Simulation summary

Hf5MoN6 (C2/m, No. 12), dilute solid solution of gold; r²SCAN; solution energy of Au relative to its pure element 2.52 eV; E_sol(Au) at the solubility limit 2.52 eV; ΔV per Au atom 5.1 Å³
ScZr5N6 (C2/m, No. 12), dilute solid solution of gold; r²SCAN; solution energy of Au relative to its pure element 3.38 eV; E_sol(Au) at the solubility limit 3.38 eV; ΔV per Au atom 4.2 Å³
Zr2TiC3 (P-3m1), dilute Au solute; r²SCAN; solution energy of Au relative to its pure element 1.74 eV; E_sol(Au) at the solubility limit 2.16 eV; ΔV per Au atom 17.0 Å³
orthorhombic Ag3Sn, dilute solid solution of gold; r²SCAN; solution energy of Au relative to its pure element -0.20 eV; E_sol(Au) at the solubility limit 0.09 eV; ΔV per Au atom -6.5 Å³; solute–vacancy binding energy of gold -0.10 eV
Zr7In3N2 (Cmmm, No. 65), dilute solid solution of gold; r²SCAN; solution energy of Au relative to its pure element -1.26 eV; E_sol(Au) at the solubility limit -0.13 eV; ΔV per Au atom -4.1 Å³
Ti3InC2 MAX phase, dilute solid solution of gold; r²SCAN; solution energy of Au relative to its pure element -0.67 eV; E_sol(Au) at the solubility limit -0.07 eV; ΔV per Au atom -3.6 Å³
TaRu7 (P-6m2, No. 187), dilute solid solution of gold; r²SCAN; solution energy of Au relative to its pure element 0.49 eV; E_sol(Au) at the solubility limit 0.49 eV; ΔV per Au atom 2.8 Å³
TaNbC2 (R-3m, No. 166), dilute solid solution of gold; r²SCAN; solution energy of Au relative to its pure element 4.49 eV; E_sol(Au) at the solubility limit 4.49 eV; ΔV per Au atom 16.1 Å³